[HSE06+D3] CdN₂H₆Br₂ (Cmm2, #35): volume = 13.2 Å³ per atom
[an optimally tuned hybrid with spin-orbit coupling] V₅Tl₃O₁₄ (P31m, #157): theoretical band gap = 3.17 eV